| compound | case | method | remark | ground-state QTAIM charge of Mo [e] | final-state partial charge on Mo from Bader analysis, including the charge of the core hole [e] | spread of the Mo 3d5/2 initial-state shifts across like atoms (highest minus lowest) [eV] |
|---|---|---|---|---|---|---|
| Mo(110) with one threefold-site O atom per two top-layer Mo atoms (2×1 periodicity) | surface Mo atom (bonded to O and 10 Mo, and to I of the adsorbate; 1.1 Å below the adsorbate-free surface's top heavy atom; one of 4 alike) beside reacted SiH2I2 (split into SiH2 (on O) and 2 × I (on Mo)), coverage 0.89 per nm² | r2SCAN on r2SCAN+rVV10 geometries | other products may be lower | 0.45 | 0.00 | 0.07 |